crystal; space group; method; formation energy [eV/atom]
InSiI5; P2/c; r2SCAN+rVV10; -0.4
CaLiF3; Pnma; GGA-PBE; -3.5
BeFeF5; Cmc21; r2SCAN+U; -3.0
Pu3Na5O12; R3; r2SCAN meta-GGA; -2.4
LaNa3Sb2; P-3m1; r2SCAN+rVV10; -0.8
CsBaMg3P3; P4/nmm; LAK; -0.9
Fe2Li5O7; C2/c; r2SCAN+U; -1.8
YPtSn; P-6m2; r2SCAN meta-GGA; -1.1
YNbO4; P2/c; r2SCAN meta-GGA; -3.5
cubic FeCsO2; -; r2SCAN+U+rVV10; -1.8
MnAg2Cl4; P-3m1; r2SCAN+U+rVV10; -1.0
Bi3Hf5N; P63/mcm; r2SCAN meta-GGA; -0.4
rhombohedral perovskite AlBiO3; -; optB86b-vdW; -2.3
MnOF; I-42d; r2SCAN+U; -2.4
NbHfF6; Fm-3m; r2SCAN meta-GGA; -3.4
PClF2; P21/c; r2SCAN+D4; -1.9